Computed values

According to DFT-HSE06, CsAgCuTaTe<sub>4</sub> (#28) has a phonon thermal conductivity in the direction of highest conductivity at 300 K from HSE06 Boltzmann transport calculations of 0.61 W/(m K).
At the DFT-HSE06 level, MgZnS<sub>2</sub> (#33) shows a phonon thermal conductivity in the direction of highest conductivity at 300 K from HSE06 Boltzmann transport calculations of 13.43 W/(m K).